α′-Ag₃In, under biaxial strain of +1% in the (110) plane by revTPSS => near-Fermi-level density of states (DOS, window half-width ≈ 0.2 eV) 0.287 states/eV per atom, average vF 12.40 10⁵ m/s, E(ε) − E(0) 1.940 meV/atom, mean in-plane normal stress in the tension-positive convention 1.850 GPa
tetragonal TaSiAs in P4/nmm, No. 129 by PBE => near-Fermi-level density of states (DOS, window half-width ≈ 0.2 eV) 0.259 states/eV per atom